First-principles data

Task: estimate the r²SCAN result for YV2Ru2 [I4/mmm].
Answer: Y-site Vzz 1.88 ×10²¹ V/m², asymmetry parameter η of the Y EFG tensor 0.00, V-site Vzz 3.22 ×10²¹ V/m², asymmetry parameter η of the V EFG tensor 0.00, magnitude of e²qQ/h at the V site 4.04 MHz and highest nuclear quadrupole resonance frequency of vanadium 0.867 MHz

Task: estimate the r²SCAN result for TiPt₆Zn [P4/mmm].
Answer: real part of the dielectric function at 633 nm 11 and imaginary part of the dielectric function at 633 nm 34

Task: estimate the r²SCAN result for V4GaC2P [P-6m2].
Answer: N(EF) 0.50 per eV per atom

Task: estimate the r2SCAN+rVV10 result for CsBiMgTe₃ [P2₁/m].
Answer: electron density-of-states effective mass 0.62 m_e, effective conduction band density of states (300 K) 1.2e+19 per cm³, gap to the next-higher conduction band 0.35 eV, effective mass of a hole (m*h) 0.74 m_e, hole density-of-states effective mass 2.1 m_e and Nv at room temperature 7.7e+19 per cm³